DFT results

r²SCAN predicts that Pt12Zn3Al (P4/mmm) has a modulus of rigidity of 81.9 GPa, a Young's modulus of elasticity of 221 GPa, a Poisson ratio of 0.35, a volumetric mass density of 18 g/cm3, a modulus of hydrostatic compression of 239 GPa and a universal anisotropy index A^U of 0.58.

r²SCAN gives Ta5Mo4Rh (P4/mmm) a modulus of rigidity of 81.5 GPa, a Young's modulus of elasticity of 220 GPa, a Poisson ratio of 0.35, a volumetric mass density of 14 g/cm3, a modulus of hydrostatic compression of 244 GPa and a universal anisotropy index A^U of 0.43.

r²SCAN predicts that TiCrFeGa (F-43m) has a modulus of rigidity of 99.6 GPa, a Young's modulus of elasticity of 243 GPa, a Poisson ratio of 0.22, a volumetric mass density of 7.10 g/cm3, a modulus of hydrostatic compression of 143 GPa and a universal anisotropy index A^U of 0.38.

r²SCAN predicts that KRuTeO6 (P312) has a modulus of rigidity of 28.3 GPa, a Young's modulus of elasticity of 73.1 GPa, a Poisson ratio of 0.29, a volumetric mass density of 4.33 g/cm3, a modulus of hydrostatic compression of 42.0 GPa and a universal anisotropy index A^U of 3.1.